r2SCAN+D3(BJ)-ATM gives a Ta(Ga)⁰ center in TaRhCuGa (space group No. 216) (vs. pure elements, 32 atoms/cell) a defect formation energy of 2.15 eV.

GGA-PBEsol gives the (112̄0) face of Ni₅Cu (space group No. 187) (slab thickness = 4.9 Å) a WF of 4.57 eV.

HSEsol predicts that the (112̄0) face of PdNi₃GeSi (space group No. 156) (slab thickness = 4.0 Å) has a N(E) within ~0.2 eV of EF of 0.657 states/eV per atom.

N12 gives Cd₂Zn₃S₂Se₃ (space group No. 8) a volume per atom of 23.4 Å^3/atom.